Simulation summary

Crystal & Symmetry & Case & Theory & Remark & Result \\
\hline
CoSi$_2$ & Fm$\bar{3}$m, no. 225 & Co vacancy & r²SCAN & this method missed its lab check on diffusion in compounds & diffusion barrier 2.61 eV; E$_a$ of diffusion including the defect formation energy, stoichiometric compound at 300 °C 3.43 eV \\
Ti2AlC & P63/mmc & Ru migration by the vacancy mechanism, on Al's site, paired with a vacancy of Al & HSE06 on r²SCAN geometries & not checked against measurements; a lower path may be missing; a hybrid on so coarse a k-mesh is unreliable in a metal; activation energies built on it missed their lab check & barrier to migration parallel to the (001) plane 0.92 eV \\
zircon-type HfSiO$_4$ & - & migration of the W interstitial, path: the lowest for long-range travel along one line, charge +2 & HSE06 & not checked against measurements & diffusion barrier 1.12 eV; migration volume ΔV$_m$ = ∂E$_m$/∂P 3.7 Å3 \\
Ti & P6$_3$/mmc, no. 194 & Cu diffusing by the vacancy mechanism, on Ti's site, paired with a vacancy of Ti & PBEsol on r²SCAN geometries & not checked against measurements & barrier to migration parallel to the (001) plane 0.86 eV; upper-bound activation energy for migration in three dimensions 1.03 eV; E$_{saddle}$,max (solute hops) − E$_{min}$ (solute–vacancy pair) 0.86 eV; solute–vacancy binding enthalpy at 0 K (positive when the pair is bound) 0.06 eV \\
NbB$_2$ & P6/mmm, no. 191 & migration of the Cu interstitial & optB86b-vdW on r²SCAN geometries & not checked against measurements & barrier to migration parallel to the (001) plane 2.68 eV; activation energy for migration in three dimensions 2.80 eV; transition-state solution energy of Cu, highest saddle, vs. elemental bulk Cu 8.73 eV; energy cost of the true interstitial over the most stable form, where it replaces a host atom on its site 2.53 eV; direct interstitial hopping barrier (no intermediate substitutional configuration) 0.16 eV \\
HfN & Fm$\bar{3}$m, no. 225 & migration of the Co interstitial & r²SCAN & not checked against measurements & activation energy for migration in three dimensions 0.55 eV; transition-state solution energy of Co, highest saddle, vs. elemental bulk Co 6.99 eV; energy cost of the true interstitial over the most stable form, where it replaces a host atom on its site 0.40 eV; direct interstitial hopping barrier (no intermediate substitutional configuration) 0.15 eV \\
Ir & Fm$\bar{3}$m, no. 225 & Ru diffusing by the vacancy mechanism, on Ir's site, paired with a vacancy of Ir & optB86b-vdW on r²SCAN geometries & not checked against measurements & activation energy for migration in three dimensions 2.73 eV; E$_{saddle}$,max (solute hops) − E$_{min}$ (solute–vacancy pair) 2.73 eV; solute–vacancy binding enthalpy at 0 K (positive when the pair is bound) -0.03 eV \\
Nb$_2$N & P$\bar{3}$1m, no. 162 & W diffusing by the vacancy mechanism, on Nb's site, paired with a vacancy of Nb & optB86b-vdW on r²SCAN geometries & not checked against measurements; activation energies built on it missed their lab check & barrier to migration parallel to the (001) plane 3.59 eV; upper-bound activation energy for migration in three dimensions 3.66 eV; E$_{saddle}$,max (solute hops) − E$_{min}$ (solute–vacancy pair) 3.59 eV \\
diffusion of the Ni self-interstitial in bulk CsCl-type NiAl & - & - & PBEsol & not checked against measurements & migration barrier E$_m$ 0.20 eV \\
NbN & P$\bar{6}$m2, no. 187 & Mo diffusing by the vacancy mechanism, on Nb's site, paired with a vacancy of Nb & optB86b-vdW on r²SCAN geometries & not checked against measurements; activation energies built on it missed their lab check & activation energy for migration in the [001] direction 3.23 eV; upper-bound activation energy for migration in three dimensions 3.49 eV; E$_{saddle}$,max (solute hops) − E$_{min}$ (solute–vacancy pair) 1.68 eV \\
C & Fd-3m & As migration by the interstitial mechanism, path: the lowest for long-range travel, charge +1 & HSE06 & a change of spin could lower the barrier & diffusion barrier 8.40 eV \\
Zr$_2$Si & I4/mcm, no. 140 & interstitial Si & PBEsol & the same calculation in r2SCAN missed its lab check on diffusion in compounds & migration energy E$_m$ (∥ c) 0.44 eV; E$_a$ of diffusion along [001], formation energy included, stoichiometric material at 300 °C 4.33 eV \\